Simulation summary

r²SCAN predicts that O_i in the interface region of Al2O3 on Ga-terminated GaAs(001) (1.0 Å into the amorphous Al2O3 from interface 2, the lower cation-terminated (001) face of GaAs against Al2O3, bonded to 1 Al + 2 Ga at charge +2, bonded to 1 Al + 2 Ga at charge -2) (remark: one site in one model; shallow levels aren't counted; includes a wider rearrangement of the stack; the defect moves or rebonds away from this site) has a lowest-energy charge state with the Fermi level at the GaAs valence band edge of 0.00 e and a stable defect charge state at E_F = E_C of GaAs of -2 e.